Calculated properties

OFR2 predicts that copper hafnium phosphide (CuHf₂P₃) (P4̄m2) has an atomic volume of 16 A^3/atom. GGA-PBEsol gives Ga6Sb3Se2S (C2/m) a heat of formation of -0.2 eV atom⁻¹. r²SCAN predicts that As1 B1 N4 Si1 (R3) (remark: doubtful) has an electron band mass of 0.68 mₑ. HSE06 gives BaPdZnIn (R3m) (on the lattice of BaAuZnIn) a lowest zone-centre optic mode frequency (negative when imaginary) of 52.06 1/cm. r²SCAN predicts that yttrium lithium silicide (Y₂LiSi₂) (P4/mbm) has a computed E_gap of 0.0 eV. r²SCAN predicts that magnesium cadmium telluride (MgCd₅Te₆) (P3m1) (remark: without LO-TO splitting) has a highest phonon wavenumber at q = 0 (without LO–TO splitting) of 262 1/cm. r²SCAN predicts that scandium rhodium germanide (ScRhGe) (P6̄2m) (on the lattice of ScCuGe) has a computed E_gap of 0.0 eV. vdW-DF predicts that indium hafnium fluoride (InHfF₅) (Imm2) has a harmonic mean of the directional hole effective masses of 1.284 mₑ. LDA predicts that Cu4 K4 S3 Se1 (Imm2) (remark: doubtful: it includes the strain energy of another functional's geometry) has a ΔE_mix vs. P63/mmc KCuSe and P63/mmc KCuS of 4.583 meV per atom. r²SCAN predicts that Bi1 Mg3 N1 (Pm3̄m) (remark: without LO-TO splitting) has a highest phonon wavenumber at q = 0 (without LO–TO splitting) of 424 1/cm. HISS predicts that zinc indium nitride (Zn₆In₂N) (Fm3̄m) (remark: doubtful: the k-mesh, or the interpolation on it, may be too coarse) has a density of electronic states g(E) within roughly 0.2 eV on either side of the Fermi level of 0.211 states/eV per atom. r²SCAN predicts that Cd7 S2 Te5 (R3m) has an electron band mass of 0.11 mₑ.